{"formula": "amorphous In-Ga-Zn oxide (In:Ga:Zn = 3:1:2)", "case": "Zn atom (bonded to 5 O at 1.99 to 2.39 Å), defect-free, quenched sample 5", "xc": "r2SCAN with semicore states", "remark": "such values missed their lab check; a learned potential made the glass; the sign means little, as η is near 1", "⁶⁷Zn C_Q [MHz]": 18.5}
{"formula": "amorphous In-Ga-Zn-O (In:Ga:Zn = 1:1:2)", "case": "Zn atom (bonded to 4 O; 3.34 Å from the defect) at an O vacancy (charge +2; the missing O was bonded to 2 In and 2 Zn; nearest metals Zn at 2.1 Å, In at 2.1 Å, In at 2.5 Å, Zn at 2.7 Å and Zn at 3.3 Å)", "xc": "LAK on r2SCAN geometries", "remark": "such values missed their lab check; a learned potential made the glass", "⁶⁷Zn C_Q [MHz]": -26.2}
{"formula": "amorphous In-Ga-Zn oxide (In:Ga:Zn = 5:1:3)", "case": "Zn atom (bonded to 4 O; 3.25 Å from the defect) at an O vacancy holding two H (charge +2; as one H on metal and a hydroxyl; the missing O was bonded to 2 In and 1 Zn; nearest metals In at 2.0 Å, In at 2.1 Å, Zn at 2.3 Å, In at 3.2 Å and Zn at 3.3 Å)", "xc": "HSE06 on r2SCAN geometries", "remark": "such values missed their lab check; a learned potential made the glass", "⁶⁷Zn C_Q [MHz]": -18.7}
{"formula": "amorphous In-Ga-Zn-O (In:Ga:Zn = 2:1:2)", "case": "Zn atom (bonded to 4 O at 1.97 to 2.03 Å), pristine, quenched model 2", "xc": "DFT (r2SCAN)", "remark": "such values missed their lab check; a learned potential made the glass", "⁶⁷Zn C_Q [MHz]": 12.8, "electric-field-gradient (EFG) asymmetry η": 0.49}